| crystal | space group | system | functional | remark | formation energy [eV] |
|---|---|---|---|---|---|
| La2Ni2GeAs | P-6m2, hexagonal | neutral Ge-on-As antisite (GeAs), 24 atoms per supercell, pure elements as reference | r2SCAN | - | 1.35 |
| Zr3TiO | Pm-3m, cubic | neutral missing Ti atom (VTi), 35 atoms per supercell, pure elements as reference | LDA | doubtful: it includes the strain energy of another functional's geometry | 2.58 |
| ScZrSi | P-62m, hexagonal | neutral Sc-on-Si antisite (ScSi) (next to 6 Sc and 3 Zr), 27 atoms per supercell, pure elements as reference | OFR2 | doubtful: it includes the strain energy of another functional's geometry | 3.56 |
| Ba3Pt7Sn2 | C2/m | neutral Ba-on-Pt antisite (6-fold site), 36-atom cell, from the pure elements | HSE06 | doubtful: it includes the strain energy of another functional's geometry | 2.44 |
| Co2Ni2InSb | P-6m2 | neutral In-on-Co antisite, 36-atom cell, from the pure elements | r2SCAN | not the ground state; doubtful | 0.46 |
| Mg8Rh2Au | P-1, triclinic | neutral interstitial H atom (H_i), 33 atoms per supercell, pure elements as reference | BEEF-vdW | doubtful: it includes the strain energy of another functional's geometry | 0.12 |
| LaY3Ni8 | Cm, monoclinic | neutral missing Ni atom (VNi) (site 1 of 4), 36 atoms per supercell, pure elements as reference | r²SCAN+rVV10 | - | 1.62 |
| Cd3Zn4Te7 | P1, triclinic | neutral missing Te atom (VTe) (site 2 of 7), 42 atoms per supercell, pure elements as reference | PET-MAD-S 1.6 (machine-learned potential) | - | 2.97 |